Relaxed structures from a DFT study of a free-standing (210) film of 4 cation layers cut from brookite (Pbca) TiO2; indexed on a 9.2 × 5.4 × 5.1 Å cell, with 7 H2O taken up on each face per 73 Å² cell

They can include metastable forms, forms that only their symmetry keeps from distorting, and reference structures, such as a clean host or a free molecule. Many lattices were held, and may come from another functional. Learned potentials proposed many of the starting structures, and made any amorphous part.

A film (28 H, 78 O and 32 Ti atoms), relaxed in r2SCAN+rVV10:
138
Lattice="5.1229 0 0 0 14.229 0 0 0 34" pbc="T T F"
O 0.516 12.893 6.999
H 0.889 13.778 7.049
H 0.626 4.182 7.069
H 1.59 11.601 7.4
H 4.997 12.862 7.746
O 0.315 3.856 7.916
O 2.152 10.988 7.936
H 4.734 4.5 8.256
H 2.895 11.556 8.26
H 2.211 9.393 8.536
H 0.337 2.27 8.564
O 0.36 1.407 9.041
O 3.791 5.474 9.021
H 4.164 6.375 9.014
O 2.237 8.545 9.043
O 3.901 12.644 9.057
H 3.411 13.488 9.152
H 1.3 1.243 9.298
H 1.308 4.13 9.305
H 1.303 8.312 9.251
H 1.317 11.169 9.321
O 2.796 0.745 10.149
O 1.704 4.113 10.203
O 4.901 7.861 10.15
O 0.877 11.241 10.213
O 4.253 3.291 10.802
Ti 3.317 5.033 10.788
O 3.447 10.407 10.813
Ti 4.395 12.133 10.826
Ti 4.33 1.397 10.883
Ti 3.368 8.511 10.862
O 2.394 6.748 11.057
O 0.183 13.867 11.083
O 4.949 5.576 11.638
O 2.755 12.694 11.643
Ti 1.861 0.163 11.82
O 0.969 1.921 11.833
Ti 0.71 7.28 11.809
O 1.607 9.033 11.835
Ti 0.729 3.74 11.93
Ti 1.846 10.848 11.933
O 3.52 1.124 12.541
O 4.175 8.23 12.535
O 2.409 4.411 12.551
O 0.168 11.529 12.564
O 4.945 3.716 13.623
O 2.752 10.831 13.63
O 0.938 7.074 13.696
O 1.638 14.188 13.701
Ti 3.274 4.388 14.266
Ti 4.417 11.5 14.284
Ti 3.253 0.871 14.4
O 3.508 6.227 14.39
Ti 4.444 7.982 14.387
O 4.19 13.341 14.395
O 2.384 2.57 14.608
O 0.189 9.683 14.608
O 4.942 1.415 15.118
O 2.757 8.527 15.117
O 1.626 4.866 15.295
O 0.949 11.979 15.302
Ti 0.708 3.099 15.37
Ti 1.847 6.704 15.385
Ti 1.863 10.208 15.375
Ti 0.728 13.815 15.387
O 4.189 4.033 16.009
O 3.508 11.145 16.013
O 2.386 0.26 16.09
O 0.19 7.373 16.088
O 2.752 6.675 17.123
O 4.947 13.79 17.122
O 0.947 2.903 17.2
O 1.628 10.016 17.204
Ti 3.29 0.233 17.829
Ti 4.425 3.841 17.838
Ti 4.409 7.345 17.824
Ti 3.269 10.95 17.844
O 3.51 2.07 17.913
O 4.188 9.183 17.917
O 0.196 5.521 18.096
O 2.38 12.635 18.096
O 2.752 4.366 18.606
O 4.945 11.479 18.605
O 1.629 0.709 18.819
Ti 1.884 6.068 18.822
O 0.947 7.822 18.822
Ti 0.692 13.178 18.816
Ti 1.858 2.549 18.932
Ti 0.712 9.661 18.945
O 3.501 6.976 19.514
O 4.2 14.093 19.512
O 0.191 3.218 19.585
O 2.383 10.333 19.589
O 2.727 2.521 20.657
O 1.618 5.82 20.676
O 4.97 9.638 20.66
O 0.958 12.928 20.67
Ti 4.409 3.204 21.279
Ti 3.291 10.31 21.281
O 4.172 5.018 21.376
Ti 3.276 6.772 21.4
O 3.527 12.131 21.375
Ti 4.421 13.881 21.397
O 0.194 1.358 21.574
O 2.389 8.473 21.574
O 2.742 0.187 22.133
O 4.96 7.303 22.152
Ti 0.811 5.541 22.347
Ti 1.766 12.651 22.335
Ti 1.827 1.911 22.391
O 0.885 3.642 22.404
Ti 0.756 9.017 22.426
O 1.691 10.757 22.407
O 3.437 2.817 23.004
O 4.266 9.937 23.009
O 2.345 6.189 23.062
O 0.231 13.306 23.057
H 3.876 2.901 23.884
H 3.873 9.935 23.908
H 3.872 5.736 23.955
H 3.83 12.845 23.953
H 0.896 0.539 24.1
O 1.34 1.41 24.174
O 4.808 5.512 24.165
H 1.616 7.676 24.188
O 1.236 8.574 24.191
O 2.888 12.644 24.16
H 4.795 4.654 24.659
H 2.874 11.796 24.661
H 0.308 2.455 24.965
H 2.179 9.553 24.959
O 4.767 3.105 25.313
O 2.879 10.202 25.296
H 2.309 1.468 25.6
H 4.107 2.604 25.855
H 3.185 9.89 26.15
O 2.829 1.659 26.418
H 2.206 2.101 27.001

A film (28 H, 78 O and 32 Ti atoms), relaxed in r2SCAN+rVV10:
138
Lattice="5.1229 0 0 0 14.229 0 0 0 33.2" pbc="T T F"
O 2.032 5.831 7.02
H 1.657 6.711 7.111
H 1.939 11.31 7.058
H 0.979 4.512 7.395
H 2.687 5.778 7.753
O 0.421 3.887 7.921
O 2.254 10.983 7.904
H 4.798 4.45 8.25
H 2.959 11.626 8.242
H 0.364 2.289 8.524
H 2.233 9.395 8.553
O 0.336 1.442 9.031
O 3.797 5.539 9.049
O 2.209 8.534 9.032
O 3.905 12.598 9.01
H 3.532 13.499 9.003
H 4.291 6.382 9.145
H 1.27 1.208 9.238
H 1.255 4.066 9.311
H 1.269 8.374 9.293
H 1.265 11.254 9.296
O 2.796 0.757 10.141
O 4.9 7.87 10.14
O 1.696 4.138 10.203
O 0.87 11.238 10.193
O 4.25 3.303 10.804
Ti 3.301 5.027 10.816
O 3.443 10.416 10.793
Ti 4.38 12.158 10.777
Ti 4.329 1.405 10.852
Ti 3.365 8.521 10.874
O 0.18 13.874 11.047
O 2.389 6.763 11.074
O 4.94 5.59 11.635
O 2.748 12.702 11.629
Ti 1.864 0.175 11.8
O 0.967 1.93 11.826
Ti 0.712 7.287 11.811
O 1.604 9.047 11.824
Ti 0.727 3.743 11.925
Ti 1.845 10.865 11.921
O 3.522 1.128 12.525
O 4.177 8.25 12.532
O 0.165 11.539 12.542
O 2.406 4.427 12.554
O 4.945 3.73 13.621
O 2.752 10.845 13.614
O 0.935 7.087 13.692
O 1.637 14.203 13.688
Ti 3.28 4.401 14.274
Ti 4.424 11.519 14.258
Ti 3.252 0.883 14.378
O 3.507 6.242 14.386
Ti 4.445 8.003 14.391
O 4.19 13.357 14.381
O 2.385 2.584 14.6
O 0.191 9.7 14.599
O 4.941 1.429 15.109
O 2.756 8.545 15.109
O 1.626 4.88 15.294
O 0.948 11.997 15.286
Ti 0.711 3.109 15.367
Ti 1.848 6.717 15.377
Ti 1.867 10.231 15.361
Ti 0.728 13.836 15.379
O 4.19 4.048 16.006
O 3.508 11.166 16
O 2.385 0.276 16.081
O 0.189 7.391 16.082
O 2.75 6.693 17.115
O 4.947 13.809 17.116
O 0.947 2.918 17.197
O 1.628 10.037 17.191
Ti 3.29 0.249 17.818
Ti 4.429 3.853 17.836
Ti 4.409 7.368 17.82
Ti 3.273 10.976 17.83
O 3.51 2.087 17.911
O 4.187 9.204 17.903
O 0.195 5.539 18.088
O 2.38 12.656 18.088
O 2.752 4.383 18.598
O 4.946 11.5 18.597
O 1.629 0.727 18.816
Ti 1.883 6.082 18.806
O 0.945 7.842 18.811
Ti 0.691 13.202 18.819
Ti 1.863 2.565 18.94
Ti 0.718 9.683 18.922
O 3.497 6.996 19.504
O 4.199 14.11 19.509
O 0.192 3.239 19.583
O 2.384 10.353 19.575
O 4.968 9.656 20.642
O 2.727 2.544 20.656
O 1.616 5.832 20.664
O 0.96 12.954 20.672
Ti 4.407 3.217 21.276
Ti 3.29 10.339 21.272
O 4.167 5.035 21.373
Ti 3.274 6.795 21.386
O 3.529 12.153 21.371
Ti 4.426 13.907 21.397
O 0.187 1.38 21.568
O 2.38 8.492 21.562
O 4.952 7.319 22.123
O 2.742 0.208 22.15
Ti 0.805 5.56 22.323
Ti 1.768 12.676 22.344
Ti 1.819 1.924 22.421
O 0.882 3.665 22.404
Ti 0.74 9.054 22.381
O 1.689 10.779 22.393
O 3.432 2.845 23.004
O 4.259 9.945 22.993
O 2.339 6.212 23.056
O 0.235 13.326 23.055
H 3.828 2.828 23.902
H 3.832 5.71 23.904
H 3.818 10.017 23.885
H 3.831 12.874 23.958
H 1.729 7.7 24.052
O 1.236 8.543 24.147
H 0.972 0.583 24.195
O 1.344 1.484 24.187
O 4.773 5.549 24.165
O 2.897 12.64 24.165
H 4.796 4.688 24.644
H 2.925 11.793 24.673
H 2.238 9.632 24.945
H 0.399 2.458 24.957
O 4.819 3.102 25.295
O 2.983 10.196 25.273
H 0.128 8.307 25.445
H 3.541 9.573 25.801
H 4.503 2.775 26.141
H 4.222 7.376 26.095
O 4.597 8.258 26.18

A film (28 H, 78 O and 32 Ti atoms), relaxed in r2SCAN+rVV10:
138
Lattice="5.1229 0 0 0 14.229 0 0 0 34.8" pbc="T T F"
H 2.926 4.825 7.013
O 2.301 5.282 7.583
H 1.936 11.302 7.86
H 1.013 4.354 8.149
H 2.815 5.482 8.402
O 0.349 3.857 8.69
O 2.242 10.992 8.715
H 4.812 4.51 9.039
H 2.942 11.641 9.05
H 0.322 2.312 9.345
H 2.247 9.399 9.346
O 0.309 1.453 9.839
O 3.78 5.556 9.832
O 2.233 8.55 9.846
O 3.885 12.62 9.816
H 3.506 13.519 9.818
H 4.222 6.427 9.904
H 1.245 1.229 10.049
H 1.243 4.063 10.123
H 1.291 8.349 10.052
H 1.246 11.259 10.101
O 2.774 0.777 10.946
O 1.682 4.149 11.003
O 4.888 7.89 10.951
O 0.853 11.258 11
O 4.234 3.324 11.603
Ti 3.293 5.055 11.616
O 3.428 10.438 11.601
Ti 4.363 12.178 11.583
Ti 4.308 1.425 11.66
Ti 3.353 8.544 11.673
O 2.378 6.78 11.875
O 0.16 13.892 11.856
O 4.925 5.608 12.433
O 2.73 12.721 12.434
Ti 1.844 0.194 12.607
O 0.947 1.948 12.631
Ti 0.699 7.315 12.611
O 1.592 9.065 12.633
Ti 0.71 3.763 12.729
Ti 1.828 10.886 12.727
O 3.502 1.147 13.331
O 2.392 4.446 13.35
O 4.162 8.268 13.338
O 0.149 11.557 13.348
O 4.928 3.749 14.422
O 2.735 10.863 14.421
O 0.919 7.103 14.496
O 1.619 14.22 14.493
Ti 3.261 4.42 15.076
Ti 4.406 11.535 15.063
Ti 3.235 0.9 15.186
O 3.49 6.259 15.188
Ti 4.428 8.018 15.192
O 4.172 13.374 15.187
O 2.367 2.602 15.401
O 0.174 9.717 15.404
O 4.923 1.446 15.913
O 2.739 8.561 15.913
O 1.609 4.898 16.095
O 0.931 12.014 16.092
Ti 0.694 3.127 16.17
Ti 1.829 6.736 16.181
Ti 1.849 10.246 16.167
Ti 0.71 13.852 16.183
O 4.172 4.064 16.807
O 3.491 11.18 16.806
O 2.367 0.292 16.885
O 0.173 7.407 16.887
O 2.734 6.709 17.919
O 4.929 13.823 17.92
O 0.93 2.935 17.999
O 1.611 10.051 17.998
Ti 3.272 0.264 18.622
Ti 4.411 3.87 18.638
Ti 4.39 7.379 18.624
Ti 3.256 10.988 18.635
O 3.493 2.102 18.712
O 4.171 9.217 18.709
O 0.178 5.554 18.892
O 2.362 12.669 18.893
O 2.735 4.398 19.401
O 4.929 11.513 19.404
O 1.611 0.741 19.618
Ti 1.867 6.098 19.613
O 0.929 7.856 19.617
Ti 0.674 13.215 19.619
Ti 1.845 2.58 19.741
Ti 0.7 9.695 19.73
O 3.481 7.011 20.31
O 4.181 14.124 20.311
O 0.175 3.252 20.384
O 2.368 10.365 20.382
O 2.712 2.557 21.456
O 1.601 5.847 21.468
O 4.955 9.668 21.456
O 0.941 12.966 21.473
Ti 4.391 3.227 22.077
Ti 3.273 10.35 22.076
O 4.154 5.048 22.173
Ti 3.261 6.798 22.195
O 3.51 12.165 22.173
Ti 4.407 13.919 22.198
O 0.17 1.392 22.37
O 2.365 8.505 22.374
O 2.723 0.221 22.947
O 4.94 7.334 22.932
Ti 0.793 5.569 23.133
Ti 1.748 12.688 23.143
Ti 1.804 1.936 23.221
O 0.869 3.675 23.203
Ti 0.732 9.057 23.191
O 1.674 10.79 23.202
O 3.417 2.854 23.805
O 4.245 9.965 23.802
O 2.327 6.223 23.855
O 0.214 13.337 23.858
H 3.811 2.852 24.704
H 3.807 10.051 24.682
H 3.853 5.763 24.753
H 3.807 12.886 24.755
H 1.658 7.687 24.906
H 0.946 0.594 24.985
O 1.326 1.492 24.987
O 4.795 5.563 24.96
O 1.219 8.56 24.976
O 2.871 12.663 24.965
H 4.81 4.714 25.459
H 2.884 11.804 25.458
H 0.385 2.472 25.754
H 2.256 9.602 25.768
O 4.809 3.122 26.09
O 2.911 10.259 26.116
H 0.266 8.654 26.419
H 3.579 9.77 26.661
H 4.504 2.811 26.945
O 4.882 8.869 27.239
H 0.385 9.352 27.787

A film (28 H, 78 O and 32 Ti atoms), relaxed in r2SCAN+rVV10:
138
Lattice="5.1229 0 0 0 14.229 0 0 0 33.2" pbc="T T F"
H 2.044 11.328 7.023
H 1.789 3.497 7.292
H 1.215 6 7.548
O 1.994 6.571 7.527
O 0.949 3.656 7.736
O 2.325 11.031 7.891
H 2.706 6.053 7.983
H 3.028 11.676 8.232
H 2.176 7.845 8.448
H 0.467 2.218 8.485
H 2.432 9.458 8.498
H 1.207 3.974 8.641
O 0.368 1.385 9.022
O 3.918 5.548 9.035
O 2.361 8.639 9.043
O 3.968 12.62 9.02
H 3.59 13.52 9.031
H 1.288 1.116 9.244
H 4.48 6.339 9.17
H 1.312 11.27 9.305
H 0.466 8.471 9.659
O 2.845 0.743 10.141
O 4.972 7.865 10.104
O 1.718 4.195 10.188
O 0.911 11.224 10.198
Ti 3.272 4.963 10.679
Ti 4.377 1.417 10.847
O 4.268 3.287 10.788
O 3.499 10.419 10.812
Ti 4.434 12.175 10.787
O 2.424 6.778 11.039
Ti 3.276 8.565 10.969
O 0.231 13.868 11.066
O 4.992 5.595 11.638
O 2.789 12.701 11.632
Ti 1.905 0.219 11.807
O 1.023 1.946 11.788
Ti 0.811 3.796 11.823
O 1.665 9.054 11.833
Ti 0.765 7.184 11.868
Ti 1.893 10.935 11.953
O 3.578 1.131 12.526
O 4.252 8.225 12.519
O 2.45 4.449 12.567
O 0.219 11.548 12.554
O 5.014 3.738 13.614
O 2.808 10.855 13.62
O 1.018 7.087 13.705
O 1.694 14.215 13.69
Ti 3.36 4.402 14.221
Ti 4.473 11.526 14.299
Ti 3.319 0.895 14.381
O 3.577 6.253 14.395
Ti 4.506 8.02 14.407
O 4.248 13.362 14.388
O 2.454 2.592 14.596
O 0.253 9.708 14.6
O 5.006 1.434 15.107
O 2.833 8.558 15.113
Ti 0.771 3.135 15.33
O 1.692 4.886 15.299
O 1.009 12.006 15.297
Ti 1.939 6.701 15.394
Ti 1.926 10.242 15.392
Ti 0.793 13.851 15.381
O 4.249 4.055 16
O 3.566 11.17 16.013
O 2.449 0.281 16.082
O 0.261 7.402 16.078
O 2.823 6.695 17.124
O 5.01 13.816 17.12
O 1.004 2.926 17.189
O 1.688 10.041 17.202
Ti 3.354 0.246 17.821
Ti 4.488 3.855 17.809
Ti 4.501 7.395 17.807
O 3.57 2.091 17.905
O 4.254 9.211 17.903
Ti 3.333 10.961 17.872
O 0.271 5.539 18.087
O 2.444 12.662 18.095
O 2.814 4.389 18.601
O 5.015 11.504 18.606
O 1.687 0.734 18.814
Ti 1.944 6.076 18.794
O 1.015 7.844 18.807
Ti 0.757 13.201 18.82
Ti 1.912 2.57 18.902
Ti 0.798 9.694 18.981
O 3.579 7.009 19.496
O 4.255 14.111 19.512
O 0.247 3.243 19.582
O 2.452 10.359 19.588
O 2.78 2.549 20.647
O 5.011 9.647 20.635
O 1.69 5.872 20.683
O 1.016 12.965 20.676
Ti 4.455 3.162 21.248
Ti 3.325 6.913 21.333
O 4.226 5.043 21.368
Ti 3.372 10.301 21.378
O 3.584 12.151 21.414
Ti 4.467 13.878 21.395
O 0.227 1.396 21.569
O 2.429 8.502 21.564
O 2.792 0.228 22.136
Ti 0.714 5.533 22.232
O 4.985 7.318 22.163
Ti 1.872 1.923 22.414
O 0.937 3.677 22.389
O 1.706 10.81 22.414
Ti 1.815 12.681 22.355
Ti 0.71 9.135 22.522
O 3.472 2.872 23.003
O 4.279 9.903 23.015
O 2.41 6.232 23.097
O 0.283 13.354 23.061
H 3.026 5.625 23.543
H 3.873 2.827 23.896
H 1.916 7.756 24.031
H 3.849 12.981 23.958
H 1.026 0.577 24.169
O 1.405 1.477 24.18
O 4.922 5.457 24.158
O 1.356 8.548 24.166
O 2.928 12.712 24.18
H 3.765 10.122 24.56
H 4.993 4.638 24.703
H 3.027 11.879 24.716
H 4.736 6.252 24.753
H 0.466 2.42 24.968
H 0.142 8.043 25.218
O 4.886 3.065 25.31
O 3.508 10.44 25.466
O 4.553 7.526 25.673
H 3.774 8.096 25.651
H 4.348 10.598 25.909
H 4.603 2.768 26.177

A film (28 H, 78 O and 32 Ti atoms), relaxed in r2SCAN+rVV10:
138
Lattice="5.1229 0 0 0 14.229 0 0 0 34.6" pbc="T T F"
H 0.548 4.187 6.981
H 0.817 10.611 7.271
H 1.378 13.101 7.512
O 0.598 13.67 7.488
O 1.658 10.769 7.715
O 0.27 3.897 7.852
H 5.011 13.154 7.948
H 4.691 4.543 8.192
H 0.418 0.713 8.414
H 2.133 9.328 8.45
H 0.162 2.325 8.466
H 1.399 11.083 8.622
O 0.235 1.507 9.011
O 3.753 5.49 8.981
H 4.131 6.39 8.99
O 2.233 8.491 8.981
O 3.806 12.65 9.007
H 3.242 13.439 9.142
H 1.312 8.221 9.2
H 1.286 4.138 9.265
H 2.129 1.341 9.629
O 2.747 0.736 10.075
O 4.876 7.845 10.1
O 1.687 4.094 10.158
O 0.881 11.297 10.162
Ti 3.287 5.045 10.747
Ti 4.45 12.062 10.652
O 4.221 3.29 10.775
Ti 3.341 8.522 10.807
O 3.452 10.389 10.755
Ti 4.443 1.433 10.938
O 2.367 6.74 11.024
O 0.173 13.88 11.01
O 4.931 5.572 11.592
O 2.728 12.697 11.609
Ti 1.832 0.055 11.839
O 0.932 1.926 11.8
Ti 0.692 7.32 11.758
O 1.576 9.046 11.751
Ti 1.785 10.898 11.803
Ti 0.705 3.805 11.912
O 3.469 1.095 12.49
O 2.38 4.419 12.515
O 4.144 8.234 12.484
O 0.148 11.551 12.541
O 4.914 3.724 13.582
O 0.907 7.088 13.645
O 2.71 10.841 13.583
O 1.578 14.187 13.678
Ti 4.357 11.497 14.201
Ti 3.249 4.396 14.259
O 3.477 6.233 14.346
Ti 4.406 8.012 14.337
Ti 3.215 0.886 14.379
O 4.143 13.353 14.372
O 2.345 2.578 14.566
O 0.145 9.696 14.562
O 4.888 1.429 15.083
O 2.722 8.536 15.072
O 1.591 4.877 15.255
Ti 1.815 6.724 15.318
Ti 1.834 10.245 15.321
O 0.906 11.988 15.275
Ti 0.673 3.112 15.35
Ti 0.657 13.801 15.369
O 4.154 4.04 15.974
O 0.158 7.385 16.034
O 3.466 11.154 15.978
O 2.334 0.274 16.052
O 2.718 6.683 17.076
O 4.892 13.795 17.103
O 0.91 2.909 17.163
O 1.587 10.028 17.16
Ti 3.215 0.255 17.783
Ti 4.38 3.827 17.832
Ti 4.392 7.381 17.755
Ti 3.227 10.94 17.81
O 3.462 2.077 17.876
O 4.147 9.195 17.861
O 0.167 5.527 18.047
O 2.319 12.643 18.064
O 2.704 4.375 18.569
O 4.909 11.484 18.581
Ti 1.84 6.075 18.724
O 1.571 0.717 18.784
O 0.918 7.835 18.756
Ti 0.647 13.172 18.775
Ti 1.785 2.563 18.933
Ti 0.714 9.686 18.914
O 0.138 3.238 19.541
O 3.493 6.987 19.456
O 4.121 14.094 19.479
O 2.346 10.348 19.555
O 2.689 2.534 20.611
O 1.591 5.877 20.631
O 4.909 9.616 20.599
O 0.882 12.964 20.667
Ti 4.339 3.113 21.333
Ti 3.232 6.883 21.285
Ti 3.274 10.242 21.342
Ti 4.381 13.994 21.316
O 4.121 5.019 21.374
O 3.485 12.142 21.423
O 0.145 1.377 21.494
O 2.344 8.484 21.517
O 2.721 0.224 22.148
Ti 0.638 5.515 22.167
O 4.884 7.305 22.156
Ti 1.833 12.621 22.236
O 0.911 3.69 22.325
O 1.576 10.795 22.345
Ti 1.922 1.989 22.501
Ti 0.557 9.119 22.459
O 3.478 2.753 22.998
O 4.17 9.885 22.979
O 2.299 6.234 23.07
O 0.2 13.385 23.11
H 2.935 5.661 23.536
H 0.461 14.174 23.653
H 1.958 7.819 23.892
H 3.729 12.752 23.987
O 0.991 1.559 24.072
H 0.081 1.897 24.055
O 4.767 5.321 24.121
O 1.357 8.565 24.107
O 2.77 12.624 24.134
H 4.815 4.419 24.458
H 2.644 11.795 24.684
H 4.885 5.985 24.883
H 2.162 9.759 24.966
H 0.53 7.769 25.278
O 2.365 10.488 25.609
O 0.082 7.114 25.88
H 3.254 10.296 25.97
H 4.574 7.64 26.381
H 0.661 10.234 26.363
O 4.9 10.041 26.738
H 4.926 10.423 27.619

A film (28 H, 78 O and 32 Ti atoms), relaxed in r2SCAN+rVV10:
138
Lattice="5.1229 0 0 0 14.229 0 0 0 32.7" pbc="T T F"
H 1.891 10.597 7.02
H 4.575 10.18 7.109
H 1.2 13.385 7.061
O 2.857 10.664 7.203
O 0.37 13.85 7.201
O 0.35 10.046 7.459
H 4.907 13.239 7.722
H 3 11.421 7.814
H 0.337 0.856 8.11
H 2.665 9.326 8.169
H 0.163 2.457 8.345
H 0.349 10.429 8.354
H 1.487 8.429 8.724
O 2.455 8.535 8.744
O 0.277 1.611 8.792
H 5.006 5.06 8.844
O 4.095 5.397 8.846
O 3.775 12.638 8.793
H 3.216 13.425 8.968
H 4.634 7.034 9.259
H 2.171 1.347 9.401
O 2.781 0.732 9.842
O 4.894 7.797 9.834
O 1.614 4.213 9.926
O 0.883 11.298 9.93
Ti 3.172 4.976 10.415
Ti 4.496 12.095 10.479
O 4.175 3.272 10.589
O 3.498 10.403 10.567
Ti 4.447 1.459 10.746
Ti 3.261 8.567 10.683
O 2.37 6.741 10.774
O 0.194 13.888 10.771
O 4.948 5.582 11.427
O 2.732 12.706 11.387
O 0.967 1.942 11.541
O 1.599 9.051 11.483
Ti 1.846 0.088 11.632
Ti 0.761 3.854 11.589
Ti 0.707 7.195 11.588
Ti 1.801 10.942 11.567
O 3.491 1.087 12.283
O 2.403 4.427 12.311
O 4.207 8.237 12.254
O 0.173 11.576 12.319
O 4.949 3.723 13.374
O 0.968 7.101 13.437
O 2.733 10.845 13.357
O 1.59 14.202 13.455
Ti 3.313 4.391 13.995
Ti 4.37 11.506 14.005
O 3.52 6.246 14.133
Ti 4.443 8.016 14.14
Ti 3.244 0.9 14.185
O 4.164 13.355 14.157
O 2.385 2.588 14.348
O 0.18 9.708 14.336
O 4.915 1.432 14.87
O 2.771 8.552 14.852
O 1.625 4.887 15.044
Ti 0.703 3.142 15.104
Ti 1.874 6.707 15.119
Ti 1.861 10.251 15.097
O 0.937 11.996 15.055
Ti 0.683 13.81 15.156
O 2.361 0.277 15.834
O 4.182 4.049 15.758
O 0.2 7.4 15.813
O 3.499 11.162 15.756
O 0.939 2.918 16.94
O 2.761 6.691 16.863
O 1.623 10.035 16.94
O 4.922 13.797 16.884
Ti 4.439 7.386 17.541
Ti 3.249 0.261 17.578
Ti 4.419 3.826 17.594
O 4.186 9.201 17.642
Ti 3.261 10.946 17.6
O 3.496 2.081 17.653
O 0.207 5.536 17.827
O 2.351 12.645 17.844
O 2.737 4.38 18.349
O 4.942 11.489 18.361
Ti 1.878 6.068 18.512
O 0.959 7.842 18.54
O 1.602 0.722 18.564
Ti 0.679 13.18 18.557
Ti 1.809 2.576 18.702
Ti 0.752 9.69 18.691
O 3.532 6.996 19.242
O 0.172 3.245 19.323
O 2.389 10.353 19.34
O 4.154 14.096 19.26
O 2.72 2.542 20.385
O 1.632 5.882 20.414
O 4.949 9.621 20.377
O 0.915 12.961 20.443
Ti 4.361 3.116 21.108
Ti 3.276 6.881 21.064
Ti 3.321 10.256 21.13
Ti 4.416 14.003 21.109
O 4.155 5.028 21.156
O 3.524 12.147 21.214
O 0.176 1.387 21.27
O 2.391 8.492 21.31
O 2.753 0.228 21.923
O 4.929 7.311 21.926
Ti 0.675 5.51 21.952
Ti 1.862 12.631 22.013
O 0.947 3.697 22.107
O 1.624 10.795 22.129
Ti 0.626 9.103 22.218
Ti 1.951 1.994 22.282
O 3.509 2.756 22.77
O 4.239 9.901 22.767
O 2.341 6.238 22.855
O 0.229 13.401 22.863
H 2.952 5.624 23.297
H 0.489 14.164 23.438
H 1.908 7.775 23.729
O 1.03 1.572 23.852
H 0.119 1.909 23.856
O 4.844 5.358 23.905
O 1.348 8.562 23.903
O 2.669 12.663 23.954
H 3.637 12.768 23.973
H 4.776 10.769 24.342
H 4.957 4.511 24.35
H 2.459 11.873 24.53
H 4.789 6.112 24.589
H 2.126 9.777 24.888
H 0.223 7.957 24.98
O 4.775 11.153 25.237
O 4.764 7.343 25.504
O 2.268 10.533 25.501
H 0.549 11.019 25.587
H 3.936 7.808 25.653
H 3.234 10.602 25.68
